With harmonic transition-state theory on RPBE//rev-vdW-DF2, we obtain for the reaction Zn(C2H5)2* + MoF5* → Zn(C2H5)2F* + MoF4* on Mo(110) (remark: no saddle, as the path falls straight to the products) a log₁₀(k_1/s⁻¹), forward step, per site with θ = 1 for each adsorbed reactant, T = 200 °C of 8.4, a log₁₀(k_1/s⁻¹), forward step, per site with θ = 1 for each adsorbed reactant, T = 300 °C of 9.1 and a log₁₀(k_1/s⁻¹), forward step, per site with θ = 1 for each adsorbed reactant, T = 400 °C of 9.5.

Calculations on CH₃CHCH₂* → CH₃CHCH* + H* on Ru(10-11) with harmonic transition-state theory on rev-vdW-DF2 (remark: this method missed its lab check on barriers) yield a base-10 logarithm of the forward reaction rate constant in s⁻¹ at 200 °C of 10.8, a base-10 logarithm of the forward reaction rate constant in s⁻¹ at 300 °C of 11.2, a base-10 logarithm of the forward reaction rate constant in s⁻¹ at 400 °C of 11.4, a log₁₀(k_−1/s⁻¹), reverse step, per site with θ = 1 for each reacting adsorbate, T = 300 °C of 6.9 and a log10 of the reactive sticking probability at 300 °C of 0.0.

With harmonic transition-state theory on optB88-vdW//rev-vdW-DF2, we obtain for the reaction CHCHCHCHCHO* → CHCHCHCCHO* + H* on Cu(111) (remark: the same calculation in rev-vdW-DF2 missed its lab check on barriers) a base-10 logarithm of the forward reaction rate constant in s⁻¹ at 200 °C of 2.5, a base-10 logarithm of the forward reaction rate constant in s⁻¹ at 300 °C of 4.4, a base-10 logarithm of the forward reaction rate constant in s⁻¹ at 400 °C of 5.7 and a log₁₀(k_−1/s⁻¹), reverse step, per site with θ = 1 for each reacting adsorbate, T = 300 °C of 7.7.

Calculations on CF₃C(O)CC(CF₃)O(a) → CC(CF₃)O(a) + CF₃CO(a) on the iridium (111) surface with harmonic transition-state theory on rev-vdW-DF2 (remark: this method missed its lab check on barriers) yield a base-10 logarithm of the forward reaction rate constant in s⁻¹ at 200 °C of 6.9, a base-10 logarithm of the forward reaction rate constant in s⁻¹ at 300 °C of 7.9, a base-10 logarithm of the forward reaction rate constant in s⁻¹ at 400 °C of 8.6 and a log₁₀(k_−1/s⁻¹), reverse step, per site with θ = 1 for each reacting adsorbate, T = 300 °C of 5.4.

With harmonic transition-state theory on optB88-vdW//rev-vdW-DF2, we obtain for the dissociation of adsorbed CH₃NHCCH into adsorbed CH₃NCCH and H on the Al/Co-terminated CoAl(110) surface (remark: the same calculation in rev-vdW-DF2 missed its lab check on barriers) a base-10 logarithm of the forward reaction rate constant in s⁻¹ at 200 °C of 5.6, a base-10 logarithm of the forward reaction rate constant in s⁻¹ at 300 °C of 6.9, a base-10 logarithm of the forward reaction rate constant in s⁻¹ at 400 °C of 7.8, a log₁₀(k_−1/s⁻¹), reverse step, per site with θ = 1 for each reacting adsorbate, T = 300 °C of 5.3 and a log10 of the reactive sticking probability at 300 °C of 0.0.

With harmonic transition-state theory on rev-vdW-DF2, we obtain for the dissociation of adsorbed (CH₃)₃CNH₂ into adsorbed (CH₃)₃CNH and H on Mo/Si-terminated tetragonal MoSi₂(110) (remark: this method missed its lab check on barriers) a base-10 logarithm of the forward reaction rate constant in s⁻¹ at 200 °C of 0.2, a base-10 logarithm of the forward reaction rate constant in s⁻¹ at 300 °C of 2.4, a base-10 logarithm of the forward reaction rate constant in s⁻¹ at 400 °C of 3.9, a log₁₀(k_−1/s⁻¹), reverse step, per site with θ = 1 for each reacting adsorbate, T = 300 °C of 2.6 and a log10 of the reactive sticking probability at 300 °C of -3.5.

Calculations on the reaction HiPr-amd* → iPr-amd* + H* on Si-terminated CoSi2(111) (HiPr-amd: N,N'-diisopropylacetamidine, iPr-amd: N,N'-diisopropylacetamidinate) with harmonic transition-state theory on optB88-vdW//rev-vdW-DF2 (remark: the same calculation in rev-vdW-DF2 missed its lab check on barriers; the barrier may be too low, as DFT didn't follow the whole path) yield a base-10 logarithm of the forward reaction rate constant in s⁻¹ at 200 °C of 5.5, a base-10 logarithm of the forward reaction rate constant in s⁻¹ at 300 °C of 6.8, a base-10 logarithm of the forward reaction rate constant in s⁻¹ at 400 °C of 7.7, a log₁₀(k_−1/s⁻¹), reverse step, per site with θ = 1 for each reacting adsorbate, T = 300 °C of 5.7 and a log10 of the reactive sticking probability at 300 °C of 0.0.

With harmonic transition-state theory on rev-vdW-DF2, we obtain for the reaction SiH4* → SiH3* + H* on Ni/Si-terminated NiSi(111) precovered with 1.9 acac per nm² (1.54 nm² cell, acac: acetylacetonate) (remark: this method missed its lab check on clean surfaces' barriers) a base-10 logarithm of the forward reaction rate constant in s⁻¹ at 200 °C of 9.5, a base-10 logarithm of the forward reaction rate constant in s⁻¹ at 300 °C of 9.8, a base-10 logarithm of the forward reaction rate constant in s⁻¹ at 400 °C of 10.0, a log₁₀(k_−1/s⁻¹), reverse step, per site with θ = 1 for each reacting adsorbate, T = 300 °C of 2.2 and a log10(reaction probability per collision from the gas) at 300 °C, site blocking by the layer ignored of -1.9.

Calculations on the dissociation of adsorbed SiClI₂ into adsorbed SiClI and adsorbed I on the Si-terminated (021) surface of C49-TiSi₂ (indexed with a < c < b) with harmonic transition-state theory on r2SCAN+rVV10//rev-vdW-DF2 (remark: the same calculation in rev-vdW-DF2 missed its lab check on barriers; the surface itself rearranges; an adsorbate has partly split; the barrier may be far too high, as the path may not begin at the reactant's lowest pose) yield a base-10 logarithm of the forward reaction rate constant in s⁻¹ at 200 °C of 8.9, a base-10 logarithm of the forward reaction rate constant in s⁻¹ at 300 °C of 9.7 and a base-10 logarithm of the forward reaction rate constant in s⁻¹ at 400 °C of 10.2.

With harmonic transition-state theory on rev-vdW-DF2, we obtain for WF* dissociation to W* and F* on the W(110) surface (remark: this method missed its lab check on barriers) a base-10 logarithm of the forward reaction rate constant in s⁻¹ at 200 °C of 2.4, a base-10 logarithm of the forward reaction rate constant in s⁻¹ at 300 °C of 4.1, a base-10 logarithm of the forward reaction rate constant in s⁻¹ at 400 °C of 5.4 and a log₁₀(k_−1/s⁻¹), reverse step, per site with θ = 1 for each reacting adsorbate, T = 300 °C of 9.8.

Calculations on PF₂* → PF* + F* on Rh(211) with harmonic transition-state theory on RPBE//rev-vdW-DF2 yield a base-10 logarithm of the forward reaction rate constant in s⁻¹ at 200 °C of 5.9, a base-10 logarithm of the forward reaction rate constant in s⁻¹ at 300 °C of 7.1, a base-10 logarithm of the forward reaction rate constant in s⁻¹ at 400 °C of 8.0 and a log₁₀(k_−1/s⁻¹), reverse step, per site with θ = 1 for each reacting adsorbate, T = 300 °C of 2.3.

Calculations on the reaction C₂H₆* → 2 CH₃* on Si-terminated tetragonal WSi₂(112) with harmonic transition-state theory on r2SCAN+rVV10//rev-vdW-DF2 (remark: the same calculation in rev-vdW-DF2 missed its lab check on barriers) yield a base-10 logarithm of the forward reaction rate constant in s⁻¹ at 200 °C of -7.9, a base-10 logarithm of the forward reaction rate constant in s⁻¹ at 300 °C of -4.3, a base-10 logarithm of the forward reaction rate constant in s⁻¹ at 400 °C of -1.7, a log₁₀(k_−1/s⁻¹), reverse step, per site with θ = 1 for each reacting adsorbate, T = 300 °C of -17.7 and a log10 of the reactive sticking probability at 300 °C of -16.3.

Calculations on the dissociation of adsorbed Sc(C₂H₅)Br₂ into adsorbed Sc(C₂H₄)Br₂ and H on the Al/Sc-terminated Al₃Sc(111) surface with harmonic transition-state theory on RPBE//rev-vdW-DF2 (remark: the barrier may be too low, as DFT didn't follow the whole path) yield a base-10 logarithm of the forward reaction rate constant in s⁻¹ at 200 °C of 5.8, a base-10 logarithm of the forward reaction rate constant in s⁻¹ at 300 °C of 7.1, a base-10 logarithm of the forward reaction rate constant in s⁻¹ at 400 °C of 8.0 and a log₁₀(k_−1/s⁻¹), reverse step, per site with θ = 1 for each reacting adsorbate, T = 300 °C of 9.2.

Calculations on the reaction AlH(CH3)2* → Al(CH3)2* + H* on Al-terminated Al3Ta(110) with harmonic transition-state theory on RPBE//rev-vdW-DF2 yield a base-10 logarithm of the forward reaction rate constant in s⁻¹ at 200 °C of 7.6, a base-10 logarithm of the forward reaction rate constant in s⁻¹ at 300 °C of 8.8, a base-10 logarithm of the forward reaction rate constant in s⁻¹ at 400 °C of 9.6 and a log10 of the reactive sticking probability at 300 °C of -1.3.

Calculations on the reaction C6H6* → cyclo[CCHCHCHCHCH]* + H* on Mo/N-terminated β-Mo2N(001) with harmonic transition-state theory on r2SCAN+rVV10//rev-vdW-DF2 (remark: the same calculation in rev-vdW-DF2 missed its lab check on barriers) yield a base-10 logarithm of the forward reaction rate constant in s⁻¹ at 200 °C of 0.7, a base-10 logarithm of the forward reaction rate constant in s⁻¹ at 300 °C of 2.8, a base-10 logarithm of the forward reaction rate constant in s⁻¹ at 400 °C of 4.4, a log₁₀(k_−1/s⁻¹), reverse step, per site with θ = 1 for each reacting adsorbate, T = 300 °C of 6.4 and a log10 of the reactive sticking probability at 300 °C of 0.0.

With harmonic transition-state theory on rev-vdW-DF2, we obtain for AlH(CH₃)₂F* dissociation into Al(CH₃)₂F* and H* on Al-terminated RuAl(100) with 13.0 preadsorbed F atoms per nm² (1.07 nm² cell) (remark: this method missed its lab check on clean surfaces' barriers; the surface itself rearranges; the layer rearranges into a higher form than its reference, and a lower one may exist; no saddle, and the path may rise further) a base-10 logarithm of the forward reaction rate constant in s⁻¹ at 200 °C of 6.6, a base-10 logarithm of the forward reaction rate constant in s⁻¹ at 300 °C of 7.8 and a base-10 logarithm of the forward reaction rate constant in s⁻¹ at 400 °C of 8.6.

With harmonic transition-state theory on r2SCAN+rVV10//rev-vdW-DF2, we obtain for the reaction Al(CH3CH(CH2)CH3)2Br* → Al(CH3CH(CH2)CH3)2* + Br* on Al-terminated γ-TiAl(110) (remark: the same calculation in rev-vdW-DF2 missed its lab check on barriers; the slab's lower magnetic state isn't used) a base-10 logarithm of the forward reaction rate constant in s⁻¹ at 200 °C of 10.8, a base-10 logarithm of the forward reaction rate constant in s⁻¹ at 300 °C of 11.1, a base-10 logarithm of the forward reaction rate constant in s⁻¹ at 400 °C of 11.3, a log₁₀(k_−1/s⁻¹), reverse step, per site with θ = 1 for each reacting adsorbate, T = 300 °C of 11.3 and a log10 of the reactive sticking probability at 300 °C of 0.0.

Calculations on the reaction Hdmap* → dmap* + H* on Ni(111) (Hdmap: 1-dimethylamino-2-propanol, dmap: 1-dimethylamino-2-propoxide) with harmonic transition-state theory on r2SCAN+rVV10//rev-vdW-DF2 (remark: the same calculation in rev-vdW-DF2 missed its lab check on barriers) yield a base-10 logarithm of the forward reaction rate constant in s⁻¹ at 200 °C of 8.2, a base-10 logarithm of the forward reaction rate constant in s⁻¹ at 300 °C of 8.9, a base-10 logarithm of the forward reaction rate constant in s⁻¹ at 400 °C of 9.4, a log₁₀(k_−1/s⁻¹), reverse step, per site with θ = 1 for each reacting adsorbate, T = 300 °C of -1.4 and a log10 of the reactive sticking probability at 300 °C of 0.0.

Calculations on N(CH₃)₂ transfer from adsorbed Al(N(CH₃)₂)3 to the Al/Rh-terminated RhAl(110) surface to leave adsorbed Al(N(CH₃)₂)2 with harmonic transition-state theory on r2SCAN+rVV10//rev-vdW-DF2 (remark: the same calculation in rev-vdW-DF2 missed its lab check on barriers) yield a base-10 logarithm of the forward reaction rate constant in s⁻¹ at 200 °C of 6.8, a base-10 logarithm of the forward reaction rate constant in s⁻¹ at 300 °C of 7.9, a base-10 logarithm of the forward reaction rate constant in s⁻¹ at 400 °C of 8.7, a log₁₀(k_−1/s⁻¹), reverse step, per site with θ = 1 for each reacting adsorbate, T = 300 °C of 7.7 and a log10 of the reactive sticking probability at 300 °C of 0.0.